TASK run on indium(III) telluride (In2Te3), two-dimensional structure finished: ionization potential (IP) = 5.40 eV
GGA-PBEsol run on Ag3BrI2 (space group Imm2), (010) surface, 6.7 Å film finished: ionization potential (IP) = 5.71 eV